First-principles data

Q: What does r²SCAN give for a neutral O vacancy in calcium scandate (Pnma)?
A: The change in total supercell magnetisation on introducing a vacancy is 0.00 μB.

Task: estimate the r²SCAN result for the (1 1 1) facet of Hf2Ir (Fd-3m).
Answer: specific surface energy 1.97 J/m2

Q: What does r²SCAN give for Ga2Si2O7 (P21/c)?
A: The ε∞ is 3.03, the lowest zone-center optical phonon frequency is 101 cm-1 and the maximum phonon frequency ω_max at Γ (with NAC) is 1236 cm-1.

Task: estimate the r²SCAN result for Sc3N2 (C2/m).
Answer: net magnetization 0.00 Bohr magnetons per atom

Task: estimate the r²SCAN result for the (201) surface of MnPd6Sb (P4/mmm).
Answer: DFT-r2SCAN adsorption energy of atomic carbon 3.225 eV, r²SCAN adsorption energy of CH3 0.98 eV and ΔE(C*) − ΔE(CH3*) computed with r2SCAN 2.24 eV

Q: What does HSE give for zabuyelite (lithium carbonate)?
A: The net magnetization is 0.00 Bohr magnetons per atom.

Task: estimate the r²SCAN result for NiCu4Al5 (C2/m).
Answer: modulus of rigidity (G) 78 GPa and E-modulus 196 GPa

Task: estimate the HSE result for BiGeTe3 (P-31m).
Answer: calculated minimum direct band gap 0.77 eV